crystal	space group	method	remark	energy of the lowest plasmon for the best-conducting or the mean polarisation [eV]
InNa7S3	P-3m1	r2SCAN+rVV10, for the best-conducting or the mean polarisation	-	1.05
AlPd2Mg	Fm-3m	r2SCAN, for the best-conducting or the mean polarisation	-	15.93
YIr2Si2	I4/mmm	r2SCAN+rVV10, for the best-conducting or the mean polarisation	above a zero of ε1 at 2.70 eV that is too damped to count	18.27
Fe2P-type Pt2Ge	-	r2SCAN, for the best-conducting or the mean polarisation	-	15.52